According to SevenNet-l3i5 (machine-learned potential), PbGe2Si2 [R3m, No. 160] has a softest optical mode frequency at q = 0 (negative if unstable) of 26.18 cm^-1.

According to PBEsol, the Mo-Pt-Zn compound MoPt3Zn2 [P4/mmm, No. 123] has a heat of formation of -0.5 eV/atom.

According to r²SCAN, Ca2SbN3 [C2/c, No. 15] has a mean atomic volume of 16 Å^3/atom.

According to PBEsol, K2PtS2 (potassium platinum sulfide) [Cmc2_1, No. 36] (pressurized to 3 GPa) has a static relative permittivity of 8.